DFT results

formula; case; functional; remark; thermochemical reaction threshold ΔE(0 K) [eV]
gas-phase dissociative electron attachment e⁻ + Mn(MeCp)(CO)2 → Mn(CO)2⁻ + MeCp; -; PBE0-D3(BJ)//ωB97X-D3(BJ); "not checked against measurements; a ground state's spin is unsure"; 2.60
reaction RuHCl(g) + e⁻ → RuCl⁺(g) + H(g) + 2e⁻; -; PBE0-D3(BJ)//ωB97X-D3(BJ); "not checked against measurements; a ground state's spin is unsure"; 10.50
gas-phase dissociative electron attachment e⁻ + ZnMe2(NH3) → ZnMe(NH3)⁻ (as loosely held pieces) + CH3; -; PBE0-D3(BJ)//ωB97X-D3(BJ); not checked against measurements; 2.35
dissociative electron attachment to gas-phase AsH2(SH) yielding AsH(SH)⁻ + H; -; r²SCAN-D4//ωB97X-D3(BJ); not checked against measurements; 1.50
gas-phase dissociative electron attachment e⁻ + InCl(OiPr) → In(OiPr) + Cl⁻; -; r²SCAN-D4//ωB97X-D3(BJ); not checked against measurements; -1.29
gas-phase dissociative electron attachment e⁻ + RhMe(CO)3 → Rh(CO)3⁻ + CH3; -; ωB97M-V//ωB97X-D3(BJ); not checked against measurements; 0.26
the gas-phase dissociative electron attachment e⁻ + CuCp(NH3) → Cu(NH3)⁻ + Cp; -; PBE0-D3(BJ)//ωB97X-D3(BJ); not checked against measurements; 2.74
the gas-phase dissociative ionization e⁻ + SiF3(OEt) → SiF2(OEt)⁺ + F + 2 e⁻; -; PBE0-D3(BJ)//ωB97X-D3(BJ); not checked against measurements; 14.57
dissociative electron attachment to gas-phase ReO2(OH) producing ReO2⁻ and OH; -; r²SCAN-D4//ωB97X-D3(BJ); not checked against measurements; 2.89
ion-pair production in the gas phase (e + MoOI2 → MoI2⁺ + O⁻ + e); -; ωB97M-V//ωB97X-D3(BJ); not checked against measurements; 13.28
dissociative electron attachment to gas-phase MnO3 yielding MnO2⁻ + O; -; ωB97M-V//ωB97X-D3(BJ); "not checked against measurements; unsure, as CCSD(T) disagrees; the double hybrid and the other functionals disagree"; 0.94
reaction InHBr(g) + e⁻ → InBr⁺(g) + H(g) + 2e⁻; -; CCSD(T)//ωB97X-D3(BJ); not checked against measurements; 10.02
dissociative electron attachment to gas-phase SnH2F yielding SnHF⁻ + H; -; PBE0-D3(BJ)//ωB97X-D3(BJ); not checked against measurements; 0.33
the gas-phase dissociative ionization e⁻ + GeH3(NHMe) → GeH3 + NHMe⁺ (rearranged) + 2 e⁻; -; r²SCAN-D4//ωB97X-D3(BJ); not checked against measurements; 9.18
the gas-phase ion-pair formation e⁻ + [InI3]2 → InI3⁺ + InI3⁻ + e⁻; -; ωB97M-V//ωB97X-D3(BJ); not checked against measurements; 7.83
H⁻ production by DEA to gas-phase Ge(O)H2 with Ge(O)H as the neutral fragment; -; ωB97M-V//ωB97X-D3(BJ); not checked against measurements; 2.11
reaction IrH2Cl2(g) + e⁻ → IrH2Cl⁺(g) + Cl(g) + 2e⁻; -; CCSD(T)//ωB97X-D3(BJ); not checked against measurements; 12.46
gas-phase dissociative electron attachment e⁻ + SnEtCl → SnEt⁻ + Cl; -; CCSD(T)//ωB97X-D3(BJ); not checked against measurements; 2.98
gas-phase ion-pair formation e⁻ + Zr(CF3)(OMe)3 → Zr(OMe)3⁺ + CF3⁻ + e⁻; -; B2GP-PLYP-D3(BJ)//ωB97X-D3(BJ); not checked against measurements; 7.41
gas-phase dissociative electron attachment e⁻ + 1,3-C4F6 → CF2CFCFCF⁻ + F; parent molecule: hexafluoro-1,3-butadiene; B2GP-PLYP-D3(BJ)//ωB97X-D3(BJ); not checked against measurements; 2.78
gas-phase EI fragmentation pathway SbCl2Br + e⁻ → SbClBr + Cl⁺ + 2e⁻; -; ωB97M-V//ωB97X-D3(BJ); not checked against measurements; 16.29
the gas-phase ion-pair formation e⁻ + MoCp(OH) → MoCp⁺ + OH⁻ + e⁻; -; PBE0-D3(BJ)//ωB97X-D3(BJ); not checked against measurements; 9.44
gas-phase EI fragmentation pathway LuOF + e⁻ → LuO + F⁺ + 2e⁻; -; B2GP-PLYP-D3(BJ)//ωB97X-D3(BJ); not checked against measurements; 23.00
dissociative electron attachment to gas-phase WO2F yielding WO2⁻ + F; -; B2GP-PLYP-D3(BJ)//ωB97X-D3(BJ); "not checked against measurements; spin-contaminated"; 4.27